r2SCAN gives an O atom (bonded to 1 Ga and 3 Zn; 2.74 Å from the defect) at an O vacancy holding one H (charge +1; as H on metal; the missing O was bonded to 1 In, 1 Ga and 1 Zn; nearest metals Ga at 1.7 Å, Zn at 2.1 Å, In at 2.3 Å, Zn at 2.8 Å and Zn at 3.0 Å) in amorphous InGaZnO4 (remark: not checked against measurements; a learned potential made the glass; without the cell's charged background, about 0.2 eV higher per unit of positive charge; with the core hole its sign may differ) an O 1s BE shift (initial state only) vs. mean O BE of the defect-free film of 0.39 eV and an initial-state contribution to the O 1s binding energy shift, referenced to the same atom with no defect present of 0.22 eV.